DFT results

| Formula | Symmetry | System | Functional | Remark | Result |
|---|---|---|---|---|---|
| Si-N cleavage reaction in silicon nitride wet etching by aqueous H2F3⁻ (model cluster Si(OH)3-N(SiH3)2) | - | associative pathway, 3 additional explicit waters, etchant concentration 1 mol/L | ωB97M-V/SMD//B3LYP-D4 | this method missed its lab check | Gibbs free energy change from the separated reactants to the product complex at 25 °C -26.7 kJ/mol |
| ruthenium metal (Ru) | P63/mmc | Y replacing Ru at the I2 fault, (0001) plane, | r2SCAN | not checked against measurements; the reference site may not be converged | E_seg at the site nearest the fault plane, negative for binding -1.027 eV |
| tetragonal HfO2 in P42/nmc with Al at 6.25% and Y at 6.25% of the cation sites and O vacancies at 3.12% of the O sites for charge neutrality | - | zero external stress, random alloy modelled by one Hf28Al2Y2O62 SQS | r2SCAN+rVV10 | the tetragonal cell is distorted, and is tetragonal only on average | effective coordination number of Al 4.3; mean bond length at Al sites 1.831 Å; effective coordination number of Hf 6.6; mean bond length at Hf sites 2.128 Å; effective coordination number of Y 6.8; mean bond length at Y sites 2.311 Å |
| the reaction Al(Me-amd)(CH3)2* → Al(CH3)2* + Me-amd* on Al/Ir-terminated IrAl(110) | - | Me-amd: N,N'-dimethylacetamidinate | harmonic transition-state theory on RPBE//rev-vdW-DF2 | - | log10(kf/s⁻¹) at 200 °C 12.0; log10(kf/s⁻¹) at 300 °C 12.3; log10(kf/s⁻¹) at 400 °C 12.5; log10 of the site-normalized backward rate constant in s⁻¹ at unit coverages, 300 °C 10.1; log10 of the reactive sticking coefficient at 300 °C -8.5 |
| atomic Cl on clean non-crystalline HfO2 | - | θ = 0.84 nm⁻² | r2SCAN+rVV10 | one small patch, and a learned potential made the glass | length of the shortest adsorbate-to-surface Cl-Hf bond 2.52 Å |
| elemental silicon (Si) | Fd-3m | interstitial ruthenium atom at a pure-edge Lomer dislocation, Burgers vector 1/2⟨110⟩, line along ⟨110⟩, glide plane (001), core structure: 5/7 ring, one defect per 15.4 Å of line | dielectric-dependent r2SCAN hybrid on r2SCAN geometries | the same calculation in r2SCAN missed its lab check; the crystal between the cell's cores is strongly sheared | Eb to the dislocation (q = 0, Eb > 0 attractive) 0.37 eV |
| polar orthorhombic (Pca21) ZrO2 with Ca on 3.12% of the cation sites and compensating vacancies on 1.56% of the O sites | - | (111) film at -2% biaxial strain, one quasi-random Zr31CaO63 cell, uniform polarization reversal with the polar and spacer layers swapping roles | r2SCAN | not checked against measurements | ferroelectric switching energy barrier 35.1 meV per formula unit; energy of the polarization-reversed state with respect to the starting state, for a fixed dopant arrangement 26.4 meV per formula unit; half of the polarisation reversal 2P_s along the c-axis 49.3 μC/cm2 |
| the gas-phase dissociation Si(OH)3 → Si(OH)2 + OH | - | - | ωB97M-V//ωB97X-D3(BJ) | not checked against measurements | BDE(0 K) 3.22 eV |
| carborundum (SiC) | P63mc | recoil event initiated on the silicon sublattice, one simulation of a 22.6 eV primary knock-on atom with 4 bonds to C on one of the crystallographically distinct 4H sites, supercell of 192 atoms at 0 K, launched towards one bonding partner roughly 3° off their axis, 3° from the direction to a bonded atom and 109° from the c axis, along a line missing the carbon atom 1.9 Å ahead by 0.1 Å | r2SCAN molecular dynamics | - | ΔE_pot at 37.84 fs (relative to the pristine crystal) 17.95 eV; ΔE_pot at 55.08 fs (relative to the pristine crystal) 17.50 eV; ΔE_pot at 83.94 fs (relative to the pristine crystal) 16.76 eV; ΔE_pot at 124.76 fs (relative to the pristine crystal) 15.46 eV; ΔE_pot at 186.19 fs (relative to the pristine crystal) 14.65 eV; ΔE_pot at 276.23 fs (relative to the pristine crystal) 12.81 eV |
| Si substituting for one Nb atom at a depth of 4.1 Å in Si-terminated NbSi2(10-12) | - | - | RPBE on rescaled rev-vdW-DF2 geometries | the same calculation in rev-vdW-DF2 missed its lab check on pure metals | substitution energy of Si for Nb relative to bulk Si and bulk Nb 3.96 eV |
| P-for-Al substitution at the Σ7 (321)[-111] STGB of CsCl-type RuAl | - | Al-site substitution, d = 1.5 Å from the GB plane, GB area per solute 1.00 nm² | r2SCAN | not checked against measurements | segregation energy from substitutional solution in the RuAl bulk (negative when the solute is bound) -0.01 eV |
| reaction Al(C2H5)3* → Al(C2H5)2* + C2H5* on Al-terminated θ-CuAl2(001) precovered with 1.1 dmap per nm² | - | 1.83 nm² cell, dmap: 1-dimethylamino-2-propoxide | rev-vdW-DF2 | this method missed its lab check on clean surfaces' barriers; it may split as it lands; the saddle has no imaginary mode on a rigid slab; the saddle is mainly another motion than the bond's breaking | forward activation barrier from the adsorbed reactant 0.24 eV |
| amorphous InGaZnO4 | - | O atom (bonded to 1 In and 3 Zn; 3.10 Å from the defect) at an O vacancy (charge 0; the missing O was bonded to 1 Ga and 3 Zn; nearest metals Zn at 1.7 Å, Zn at 1.8 Å, Ga at 1.8 Å, Zn at 2.6 Å and In at 3.4 Å) | HSE06 on r2SCAN geometries | such values missed their lab check; a learned potential made the glass | C_Q(¹⁷O) -1.94 MHz |
| gas-phase reaction Cu(nacnac)(N2) → Cu(nacnac) + N2 | - | nacnac: N,N'-dimethyl-2,4-pentanediiminato | a collision-limit estimate on ωB97M(2)//PBE0-D3(BJ) | not checked against measurements | log10 of an upper bound on the high-pressure rate constant in s⁻¹ at 200 °C 9.9; log10 of an upper bound on the high-pressure rate constant in s⁻¹ at 300 °C 11.1; log10 of an upper bound on the high-pressure rate constant in s⁻¹ at 400 °C 12.0 |
| amorphous In-Ga-Zn-O (In:Ga:Zn = 1:1:4) | - | O atom (neighbours Zn at 1.96 Å (which has 4 O), Zn at 1.98 Å (4 O), Zn at 2.02 Å (4 O), Zn at 2.07 Å (5 O)), no defects, quench #4, broadening = 1 eV, energy calibrated to expt. ZnO peak | r2SCAN with half a core hole | such values missed their lab check; a learned potential made the glass | O K-edge absorption threshold (taken at a cross-section of 0.25 Mb) 531.71 eV; centroid energy of the O K-edge absorption spectrum between 528 and 548 eV 538.72 eV; O K-edge XAS peak position (1st of 4 peaks) 534.7 eV; O K-edge XAS peak position (peak 2 of 4) 537.8 eV; E_peak (O K-edge absorption, peak 3 of 4) 540.7 eV; energy of the 4th of 4 peaks in the oxygen K-edge X-ray absorption spectrum 543.8 eV |
| hydroxylated α-Al2O3(0001) (15.3 bridging OH/nm²) | - | band of the bend of OH bonded to two Al (the 4th highest in wavenumber of 4 such; one mode per cell) at the reacting site before the step O-H* + SiMe3Cl → O-SiMe3* + HCl, cell area 1.4 nm² | HSE06-D3(BJ) | not checked against measurements; less sure, as it couples to atoms that were held | per-cell infrared absorption intensity for light polarized normal to the surface 4.3 km/mol |
| SiH2(OH)–OSiH3 + F⁻ reaction in water (Si–O cleavage, cluster model of HSQ) | - | associative pathway, 3 additional explicit waters, etchant concentration 1 mol/L | ωB97M-V/SMD//B3LYP-D4 | this method missed its lab check; rough, as its top isn't a saddle | Δ‡G at 25 °C (greatest increase from the reactants or any preceding local minimum) 63.0 kJ/mol; per-bond log10 TST rate (rate in s⁻¹) for 1 M etchant at T = 25 °C 1.8; log10 of the dilute-limit bimolecular TST rate constant per bond in M⁻¹ s⁻¹ at 25 °C 1.8 |
| HCl adsorbed on Ge(111), with one H on each top Ge atom | - | coverage 0.80 per nm², intact | rev-vdW-DF2//r2SCAN+rVV10 | not checked against measurements | electronic adsorption energy ΔE_ads, exothermic negative -0.13 eV |
| gas-phase reaction Cu(nacnac)(NMe3) → Cu(nacnac) + NMe3 | - | nacnac: N,N'-dimethyl-2,4-pentanediiminato | ωB97M-V//PBE0-D3(BJ) | this method missed its lab check | bond strength as the dissociation enthalpy at T = 298 K 78.8 kJ/mol; ΔrG (298 K, 1 bar) 32 kJ/mol; ΔrG (500 K, 1 bar) -3 kJ/mol; ΔrG (700 K, 1 bar) -37 kJ/mol |
| wurtzite Al0.75Sc0.25N with Y on 4.17% of the cation sites | - | stress-free, one quasi-random Al34Sc12Y2N48 cell, uniform polarization reversal through the layered hexagonal structure | r2SCAN+rVV10 | this method missed its lab check; real films switch at far lower fields | intrinsic switching field from the maximum slope of the energy path, forward 17.9 MV/cm; intrinsic Ec from the steepest slope of the path (backward) 17.0 MV/cm |
| SiO2(101) (α-cristobalite, single SiOH: 4.9 nm⁻²) | - | C atom (bonded to 3 H and C; 1.6 Å above the adsorbate-free surface's top heavy atom; one of 2 alike) of intact adsorbed GaEt3, θ = 0.61 nm⁻² | HSE06 ΔSCF on r2SCAN+rVV10 geometries | its lab check passed, but had no case like this | BE(C 1s) relative to E_vac of the surface prior to adsorption (single-line experimental calibration) 289.39 eV |
| pristine rhodium (111) substrate | - | F atom (bonded to Ta, and to Rh of the surface; one of 2 alike) of intact adsorbed TaF5, θ = 1.01 nm⁻² | r2SCAN on r2SCAN+rVV10 geometries | - | Bader atomic charge q(F) in the electronic ground state -0.69 e; Bader charge on F in the core-hole state, including the charge of the hole -0.03 e; Bader electrons gained by the adsorbate upon core-hole creation (overestimates the charge transfer) 0.47 |
| monoclinic ZrO2 | P21/c | C on O's site next to Mg on Zr's site, charge +2, at a 3-fold site of O, C1 symmetry, local vibrational mode: the highest of 3, mainly a stretch of O-C | r2SCAN | its lab check passed, but had no case like this | Δω_harm (¹²C→¹³C at defect C) -29.7 cm-1; harmonic isotopic shift on replacing ¹⁶O with ¹⁸O at a site 1.30 Å from the defect's C -24.4 cm-1 |
| hydroxylated bixbyite In2O3(111), with 3.4 bridging OH per nm², after adsorbing 4.5 HF per nm² | - | 1.78 nm² cell | r2SCAN+rVV10 | a rebuilt layer, which a real surface needn't reach | number of back bonds broken in the simulation cell 5 |
| cyclo-CH2CH2CH2CH2CH2CH2 adsorbed on Cu(111) | - | - | detailed balance with unit sticking on r2SCAN+rVV10//rev-vdW-DF2 | the same calculation in rev-vdW-DF2 missed its lab check on binding energies | base-10 logarithm of the desorption rate constant in s⁻¹ at 200 °C 8.4; base-10 logarithm of the desorption rate constant in s⁻¹ at 300 °C 9.5; base-10 logarithm of the desorption rate constant in s⁻¹ at 400 °C 10.3 |
| near-interface Ge vacancy in a pseudomorphic Si0.5Ge0.5/Si(001) heterostructure | - | 4.9 Å deep in Si0.5Ge0.5 from interface 1, site coordinated by 2 Ge and 2 Si | HSE06 | one site in one model | net spin magnetic moment in charge state 0 0.00 μB; shortest Si–Ge separation across the vacancy, charge state 0 2.84 Å |
| surface-bound CO2 on IrSi (011) in the b < a < c axis setting, Si-terminated | - | - | rev-vdW-DF2 | - | ΔZPE_ads 0.01 eV; Bader charge on the adsorbate (net) -0.99 e; ΔΦ (after minus before adsorption) at one adsorbate per 1.57 nm² 0.46 eV; upper end of the adsorbate's harmonic vibrational spectrum 1702 cm-1 |
| amorphous In-Ga-Zn oxide (In:Ga:Zn = 2:2:1) | - | O atom (bonded to 1 In and 2 Ga; 4.00 Å from the defect) at interstitial H (charge -1; as H on metal; nearest metals In at 2.0 Å, Ga at 2.1 Å, In at 2.2 Å, Ga at 2.6 Å and Ga at 3.0 Å) | LAK on r2SCAN geometries | such values missed their lab check; a learned potential made the glass; usually not the lowest form at this charge | C_Q(¹⁷O) -4.20 MHz |
| fragmentation of adsorbed Ta(C2H5)F4 into TaF4 and C2H5 adspecies on Al-terminated Al3Ta(110) | - | - | RPBE//rev-vdW-DF2 | this method puts whole depositions too far uphill | surface reaction energy ΔE, each adsorbate in its own cell -0.35 eV |
| 2,2,6,6-tetramethyl-3,5-heptanedione (enol) adsorbed on bare W(110) | - | molecular adsorption, coverage 0.67 nm⁻² | vdW-DF2 | - | length of the shortest adsorbate-to-surface O-W bond 2.11 Å |
| RuCpEt(CO)2 adsorbed on hydroxylated anatase TiO2(001), with 4.7 terminal OH per nm² | - | molecular adsorption, coverage 0.78 nm⁻² | r2SCAN+rVV10 | the real surface's reconstruction is left out | shortest H···O hydrogen-bond distance (surface O-H donor) 2.05 Å; largest Δr(Ru–C) upon adsorption -0.010 Å |
| AgCl⁺ formation via neutral loss of CO from AgCl(CO)⁺ in the gas phase | - | - | ωB97M-V//ωB97X-D3(BJ) | not checked against measurements | E_diss at 0 K 1.05 eV |